Calculated properties

* ordered AlSeCl0.5Br0.5 (space group Pmm2, orthorhombic): PBE+D3(BJ) compression modulus 30 GPa